Compound, Method, Remark, Result, lab value
Fm-3m CoSi2(111) on P-3m1 BaMg2P2(0001), r2SCAN+rVV10, -, shortest film–substrate distance 2.32 angstrom; interfacial dipole shift 2.16 eV, -
"hexagonal MoTe2(0001) covered by rhombohedral RbTbSe2(0001), coincidence cell 2", r2SCAN+rVV10 with HSE06 band edges, 4f levels left out, valence band discontinuity ΔE_v (positive if higher in the film) 0.833 eV; conduction band discontinuity ΔE_c (positive if higher in the film) 2.16 eV, -
Fm-3m Ir(110) on Pnma YAlO3(001), r2SCAN+rVV10 with HSE06 band edges, this method failed a lab check: a barrier's change between two metals on one substrate, Φ_Bn 4.56 eV; Φ_Bp 2.80 eV, -
cubic PoO2(110) covered by cubic ZnS(110), r2SCAN+rVV10 with HSE06 band edges, -, valence band discontinuity ΔE_v (positive if higher in the film) 0.791 eV, -
Cu(111)–SiO2(100) (rutile type) interface, r2SCAN+rVV10 with HSE06 band edges, -, Φ_Bn 2.42 eV, "Cu on SiO2 (amorphous): Schottky barrier for electrons 3.75 eV (film, MOS capacitance-voltage)"
"I41/a CaMoO4(001) on Fd-3m C(110), fit 3", r2SCAN+rVV10 with HSE06 band edges, -, valence band discontinuity ΔE_v (positive if higher in the film) -2.60 eV; conduction band discontinuity ΔE_c (positive if higher in the film) -3.09 eV, -
Fm-3m BaTe(100) on P-1 CaGe2O5(100), r2SCAN+rVV10 with HSE06 band edges, -, valence band discontinuity ΔE_v (positive if higher in the film) 3.12 eV; conduction band discontinuity ΔE_c (positive if higher in the film) 0.499 eV, -
m-LaVO4(011) deposited on tetragonal CuGaSe2(101), r2SCAN+rVV10, -, work of separation W_sep 0.561 J/m2; shortest film–substrate distance 1.92 angstrom; interfacial dipole shift -0.686 eV, -
HfSi2/GaP(110) interface, DFT (r2SCAN), -, interfacial energy σ 0.735 J/m2, -
"F-43m AlP(111)B on P63mc ZnS(0001)A [4H polytype], fit 2", r2SCAN+rVV10, -, work of separation W_sep 2.77 J/m2; shortest film–substrate distance 2.34 angstrom; interfacial dipole shift 0.313 eV, -
cubic Sc3InN(100) deposited on orthorhombic PtGeSe(010), r2SCAN+rVV10, this method failed a lab check: work of separation, work of separation W_sep 2.52 J/m2, -
Ag(111)–M′-fergusonite-type YTaO4(−111) interface, r2SCAN+rVV10 with HSE06 band edges, -, Φ_Bn 1.70 eV, -